Task: estimate the r²SCAN+SOC result for LiCuInAlS4 (No. 82).
Answer: average volume per atom 20 Å^3/atom

Task: estimate the DFT (PBEsol) result for BaInCu2 (R3m).
Answer: average volume per atom 24 Å^3/atom